DFT results

trigonal Al6P2As3Sb [P3m1], neutral phosphorus on the antimony site, simulation box of 48 atoms by optB88-vdW => calculated largest eigenvalue gap in the neighborhood of the Fermi level 0.954 eV, calculated energy gap between occupied and unoccupied states 0.954 eV
rhombohedral ordered Sn0.5Ge1.5C3 [R3m] by rVV10 => volume per atom 12.3 Å3/atom
hexagonal KCuTe [P63/mmc], (11-20) face, slab thickness = 4.4 Å by HSE12s => E_vac − E_CBM 1.89 eV
cubic Sr2OsH6 [Fm-3m], (110) face, slab thickness = 5.3 Å by BLYP => E_vac − E_VBM 3.32 eV
tetragonal ZrNi5As [P4/mmm], gallium atom occupying an arsenic lattice site, site fraction 1/4 by HISS => density of states within about 0.4 eV of the Fermi energy 0.248 states/eV per atom
Y2ScGaN4 [C2/m] by r²SCAN => heat of formation -1.46 eV atom⁻¹
CeRh2B2C [I4/mmm] by BEEF-vdW (remark: doubtful: the average over energy may be far from the value at the Fermi level itself, and can even change the other way) => density of states within about 0.2 eV of the Fermi energy 1.176 states/eV per atom
MgAg2Cu, (110) film, about 11 Å thick, with Li for the outermost Ag by HSE06 (remark: doubtful) => density of states within about 0.2 eV of the Fermi energy 0.376 states/eV per atom
rhombohedral Zr8C5N3 [R-3m], phosphorus atom occupying a carbon lattice site (site 1 of 3), with 10% phosphorus by PBEsol => density of states within about 0.4 eV of the Fermi energy 0.251 states/eV per atom
rhombohedral LaScP2 [R-3m] by PET-MAD-S 1.6 (machine-learned potential) => heat of formation -1.69 eV atom⁻¹
tetragonal Sc2Zr2Ag [I4/mmm], (110) face, slab thickness = 4.5 Å by v2-sregTM => work function Φ 3.59 eV
tetragonal Zr2TiPd4Sb4 [I-42m] by PBEsol => heat of formation -0.71 eV atom⁻¹
GaAl2P3 [P63mc], Te substituting for P (next to 4 Al), 1 in 18 by r²SCAN => cell length a 3.880 Å, c-axis lattice parameter 19.18 Å, mean distance between the dopant and its 4 nearest neighbours 2.665 Å, ΔV_atom/V_atom 2.111 %
Sr2Sb2Te [I4/mmm], (100) surface, 8.6 Å film by HSE06 => E_vac − E_CBM 3.68 eV
MoMn2Ga [P4/mmm], (110) surface, 4.2 Å film by TM (remark: doubtful) => work function Φ 4.70 eV
monoclinic Be2HgZn3S6 [C2] by HSE06 => heat of formation -0.87 eV atom⁻¹
orthorhombic Hf2TaFe [Fmmm] by r²SCAN => theoretical density 13.79 g/cm3, mean distance to the closest neighbouring atom 2.782 Å, mean separation ⟨d⟩ between hafnium and its 13 closest neighbors 3.048 Å
IrFe8 [I4/mmm] by r²SCAN (remark: doubtful: it relaxed to a cell whose proportions differ from the given one's by over 8%) => net magnetic moment μ 2.59 μ_B/atom
monoclinic ZrTiTe3 [P21/m] by TPSS => density of states within about 0.4 eV of the Fermi energy 0.706 states/eV per atom
Au4Ag3 [Immm], (110) surface, 11.7 Å film by r²SCAN => density of states within about 0.2 eV of the Fermi energy 0.278 states/eV per atom
tetragonal HfAg4Zn5 [P4/mmm], (110) face, slab thickness = 8.7 Å by HSE06 (remark: doubtful: it includes the strain energy of another functional's geometry) => γ_surf 1.12 J/m^2
hexagonal LuMn6Sn6 [P6/mmm], antimony atom occupying a tin lattice site (site 2 of 3), site fraction 1/18 by PBEsol => density of states within about 0.4 eV of the Fermi energy 0.557 states/eV per atom, spin polarisation of the electronic states near the Fermi level -9.23 %, net spin magnetic moment per cell 37.3 μB, maximum local spin moment 2.261 μB
Pd2Pt3Ni2 [Fmm2] by PBEsol => density of states within about 0.4 eV of the Fermi energy 1.571 states/eV per atom, spin polarisation of the electronic states near the Fermi level -21.26 %, maximum local spin moment 0.725 μB
monoclinic zinc molybdate [C2/m], neutral krypton at an interstitial site, 24-atom simulation cell, with respect to the elemental phases by rev-vdW-DF2 (remark: doubtful: it includes the strain energy of another functional's geometry) => formation energy 2.36 eV